When CrTe5 (Cmmm) is calculated with SevenNet-0 (machine-learned potential), the lowest zone-center optical phonon frequency (negative if imaginary) is -65.69 cm-1.
We ran PET-OMat-S (machine-learned potential) on a freestanding sheet of vanadium(III) oxide chloride (VOCl) (both in-plane lattice constants changed by +4.8%) and found that its E(ε) − E(0) is 41.54 meV/atom and its mean in-plane 2D stress (positive = tensile) is 6.087 N/m.
We ran GGA-PBEsol on Li5HF4 (R-3m) (biaxially strained by +1.5% in the (0001) plane) and found that its calculated direct band gap is 5.573 eV.
When Sr2UZnO6 (Fm-3m) is calculated with HSE (remark: doubtful), the hole effective mass mh* harmonically averaged over directions is 1.209 m₀.
We ran r²SCAN on CaSnC2O6 (R-3) (biaxially strained by +3% in the (0001) plane) (remark: doubtful) and found that its hole effective mass mh* harmonically averaged over directions is 2.555 m₀.
We ran PET-OMat-S (machine-learned potential) on NbCo4Ti5 (P4/mmm) (remark: without LO-TO splitting) and found that its top zone-centre optical mode is 310 cm-1.
When C2H9N4O4P (Cc) is calculated with r2SCAN+D3(BJ) (remark: doubtful: the cell isn't fully relaxed), the electron band mass is 3.35 m₀.
When Sc2Ni11AuIn2 (I4/mmm) is calculated with PET-OMat-S (machine-learned potential), the formation enthalpy is -0.24 eV atom⁻¹.
When Ti7Ni (Im-3m) is calculated with PET-OMat-S (machine-learned potential), the G_VRH is 7.74 GPa, the E_VRH is 22.69 GPa, the C11 is 113.0 GPa, the C12 is 104.0 GPa, the C44 is 11.17 GPa and the VRH Poisson's ratio is 0.465.
We ran r²SCAN on UPtSn (P-62m) (+1.5% axial strain in the [1-100] direction) and found that its magnetic moment is 1.01 μB per atom.
When Cd3PtGa3Ge2 (P-62m) is calculated with CHGNet 0.3.0 (machine-learned potential), the V/N is 20.2 Å^3/atom.
When MnRhNiIn (Pmmm) is calculated with SevenNet-0 (machine-learned potential), the lowest zone-center optical phonon frequency (negative if imaginary) is 80.73 cm-1.
When Al2InGaSe2S2 (Cm) (Cm configuration, 67% heteroatomic pairs) is calculated with rev-vdW-DF2 (remark: doubtful: it relaxed to a cell whose proportions differ from the given one's by over 8%), the formation enthalpy is -0.70 eV atom⁻¹.
We ran HSE06+D3 on GeH3F2NOS (P-1) (external pressure of 0.5 GPa) and found that its calculated band gap is 6.99 eV.
We ran HSE on Mg6TiO8 (Fm-3m) and found that its calculated direct band gap is 5.567 eV.
When NaCa3Ta2O9 (P-3m1) is calculated with MACE-MPA-0 (machine-learned potential), the V/N is 13.6 Å^3/atom.